Calculations on Al on Si's site at the Si core of the Lomer edge dislocation in SiC in F-43m (Burgers vector 1/2⟨110⟩, line along ⟨110⟩, glide plane (001), core structure: 5/7 ring, one defect per 12.3 Å of line) with HSE06 on r²SCAN geometries (remark: the same calculation in r2SCAN missed its lab check in Si; the crystal between the cell's cores is strongly sheared) yield an Eb to the dislocation (Eb > 0 attractive), EF − E_VBM = 0.34 eV of 0.74 eV and an Eb to the dislocation (Eb > 0 attractive), EF − E_VBM = 2.18 eV of 0.73 eV.
With HSE06 on r²SCAN geometries, we obtain for Hf on Si's site at the Frank partial of interstitial type in Si in Fd-3m (Burgers vector 1/3⟨111⟩, line along ⟨110⟩, fault plane (111), core structure: 5/7 ring, with every atom fourfold, one defect per 15.4 Å of line) (remark: the same calculation in r2SCAN missed its lab check) a defect–dislocation interaction energy at defect charge q = 0, with attraction counted as positive of 2.15 eV.
Calculations on Sn substituting for Al at an a-type threading edge dislocation (TED) in aluminum nitride (AlN) in #186 (Burgers vector 1/3⟨11-20⟩, line along [0001], glide plane (1-100), core structure: 4 ring, one defect per 10.0 Å of line) with HSE06 on r²SCAN geometries (remark: the same calculation in r2SCAN missed its lab check in Si; the clean core has a lower form, which was corrected for; the core shifts or is rebuilt, so it depends on the defects' spacing) yield a defect–dislocation binding energy at midgap EF, q = -1 at the core and q = +1 in the bulk, positive for attraction of 1.55 eV, a defect–dislocation interaction energy at defect charge q = +1, with attraction counted as positive of 1.51 eV and a defect–dislocation interaction energy at defect charge q = -1, with attraction counted as positive of 4.97 eV.
With HSE06 on r²SCAN geometries, we obtain for V_Ga at the Sb core of the 90° Shockley partial dislocation in gallium antimonide (GaSb) in #216 (Burgers vector 1/6⟨112⟩, line along ⟨110⟩, glide plane (111), core structure: glide set, with the double-period reconstruction, one defect per 17.3 Å of line) (remark: the same calculation in r2SCAN missed its lab check in Si; includes the potential of a charged line, which depends on the cell; an electronic state is unsure) a defect–dislocation interaction energy at defect charge q = -3, with attraction counted as positive of 1.62 eV.